First-principles data

rhombohedral KBr₃ (potassium tribromide) (No. 166), V(Br) (q = 0) defect (2-fold site), 32-site supercell, μ_Br at the Br-rich limit by HSE06 (remark: doubtful: it includes the strain energy of another functional's geometry) -> defect formation enthalpy ΔHf 1.59 eV
WTi2Si2C5 (R3m), neutral W-on-Si antisite (site 1 of 2), 40-atom cell, from the pure elements by PBEsol -> defect formation enthalpy ΔHf 1.29 eV
rhombohedral CaSiF₆ (calcium hexafluorosilicate) (No. 148), Oᵢ (q = 0) defect, relative to the pure elements, supercell of 32 atoms by MACE-MPA-0 (machine-learned potential) -> defect formation enthalpy ΔHf 2.12 eV
trigonal GaNiTlF₆ (No. 149), Tlᵢ (q = 0) defect, relative to the pure elements, supercell of 27 atoms by r2SCAN -> defect formation enthalpy ΔHf 1.61 eV